Computed values

1. dissociation of SO2F2 into SOF2 and O in the gas phase: B2GP-PLYP-D3(BJ)//ωB97X-D3(BJ) (remark: not checked against measurements) bond dissociation energy at 0 K 4.06 eV
2. dissociation of MoClBr into MoCl and Br in the gas phase: ωB97M-V//ωB97X-D3(BJ) (remark: not checked against measurements) bond dissociation energy at 0 K 3.26 eV
3. gas-phase GeCl2(OH) fragmentation yielding GeCl2 and OH: PBE0-D3(BJ)//ωB97X-D3(BJ) (remark: not checked against measurements) bond dissociation energy at 0 K 2.19 eV
4. gas-phase dissociation RuCpCl → RuCl + Cp: B2GP-PLYP-D3(BJ)//ωB97X-D3(BJ) (remark: not checked against measurements) bond dissociation energy at 0 K 4.77 eV
5. gas-phase dissociation MoO2Me → Mo(O)Me + O: CCSD(T)//ωB97X-D3(BJ) (remark: not checked against measurements; some of this molecule's thresholds have a large triples correction) bond dissociation energy at 0 K 6.64 eV
6. gas-phase dissociation MoO2Cl(NEtMe) → MoO2(NEtMe) + Cl: PBE0-D3(BJ)//ωB97X-D3(BJ) (remark: not checked against measurements) bond dissociation energy at 0 K 4.33 eV
7. gas-phase SnO(OH) fragmentation yielding SnO and OH: ωB97M-V//ωB97X-D3(BJ) (remark: not checked against measurements) bond dissociation energy at 0 K 2.01 eV
8. gas-phase dissociation InMe(vinyl) → InMe + C2H3: CCSD(T)//ωB97X-D3(BJ) (remark: not checked against measurements) bond dissociation energy at 0 K 1.39 eV
9. gas-phase dissociation InMe(PH3) → InMe + PH3: ωB97M-V//ωB97X-D3(BJ) (remark: not checked against measurements) bond dissociation energy at 0 K 0.13 eV
10. dissociation of C5F12 into CF3CF2CFCF2CF3 and F in the gas phase, parent molecule: perfluoropentane: r2SCAN-D4//ωB97X-D3(BJ) (remark: not checked against measurements) bond dissociation energy at 0 K 4.66 eV
11. the gas-phase dissociation BHF2 → BHF + F: PBE0-D3(BJ)//ωB97X-D3(BJ) (remark: not checked against measurements) bond dissociation energy at 0 K 7.23 eV
12. gas-phase dissociation Ru(allyl)I(CO)2 → Ru(allyl)(CO)2 + I: PBE0-D3(BJ)//ωB97X-D3(BJ) (remark: not checked against measurements) bond dissociation energy at 0 K 2.16 eV
13. gas-phase dissociation CuCp(C2Me2) → CuCp + MeC≡CMe, C2Me2: 2-butyne: PBE0-D3(BJ)//ωB97X-D3(BJ) (remark: not checked against measurements) bond dissociation energy at 0 K 1.75 eV
14. gas-phase dissociation Si(O)HMe → SiHMe + O: B2GP-PLYP-D3(BJ)//ωB97X-D3(BJ) (remark: not checked against measurements) bond dissociation energy at 0 K 6.50 eV
15. the gas-phase dissociation InMe3(thf) → InMe3 + THF, thf: tetrahydrofuran: B2GP-PLYP-D3(BJ)//ωB97X-D3(BJ) (remark: not checked against measurements) bond dissociation energy at 0 K 0.63 eV
16. dissociation of LuH3 into LuH2 and H in the gas phase: ωB97M-V//ωB97X-D3(BJ) (remark: not checked against measurements) bond dissociation energy at 0 K 3.13 eV